Calculated properties

We ran ωB97M-V//ωB97X-D3(BJ) on the gas-phase reaction SnCl3I + HI → SnCl2I2 + HCl and found that its ΔHr(T = 298 K) is -20.3 kJ mol⁻¹, its Gibbs free energy of reaction at 100 °C and 1 bar is -19.7 kJ mol⁻¹, its Gibbs free energy of reaction at 200 °C and 1 bar is -19.3 kJ mol⁻¹, its Gibbs free energy of reaction at 300 °C and 1 bar is -18.8 kJ mol⁻¹ and its Gibbs free energy of reaction at 400 °C and 1 bar is -18.3 kJ mol⁻¹.

When the reaction N2H4 → NHNH2* + H* (dissociative adsorption) on pristine Ni(111) surface (0.83 nm² surface cell) is calculated with RPBE//r2SCAN+rVV10 (remark: r2SCAN+rVV10 missed its lab check on barriers), the barrier height referenced to the adsorbed state is 1.12 eV, the relative energy of the transition state (zero = separated reactants) is 0.76 eV and the reverse reaction barrier is 1.39 eV.

When an O atom (bonded to 2 In and 2 Ga; to 1 In and 2 Ga without the defect; 2.99 Å from the defect) at interstitial H (charge -1; as a hydroxyl; nearest metals Ga at 2.4 Å, Ga at 2.7 Å, In at 2.8 Å, In at 3.0 Å and Ga at 3.1 Å) in amorphous oxide with a metal composition of In:Ga:Zn = 1:4:1 is calculated with LAK on r2SCAN geometries (remark: such values missed their lab check; a learned potential made the glass; metals trap two of the electrons, and in HSE06 such forms are almost never as stable as charge +1), the ¹⁷O quadrupole coupling constant (C_Q) is 2.04 MHz.

We ran TASK on a Mo vacancy near the interface of amorphous SiO2 on monolayer MoS2 (3.1 Å into the monolayer MoS2 from interface 1, at a site bonded to 6 S) (remark: one site in one model; one charge is only metastable; includes a wider rearrangement of the stack; the carrier is trapped on other atoms nearby; not converged with the cell's size; a broken-symmetry spin state; the same calculation in HSE06 missed its lab check) and found that its trap level Et(-2/-3) measured from EV of the MoS2 monolayer is 2.25 eV.